Crystal  Case  Functional  Remark  Mean Bader charge ⟨q_Si⟩ of its bonding partners before the recoil [e]
hydrogen-terminated silicon (110) surface (one H per topmost atom) after uptake of 1.6 HCl per square nanometer  recoil ejection of H from the surface, H knocked outward at 0° to the surface normal, starting 1.12 Å below the highest atom, 1 H-Si bond to the substrate, 1.25 nm² supercell at 0 K  r2SCAN  Bader's method divides the host's own bonds unreliably  1.86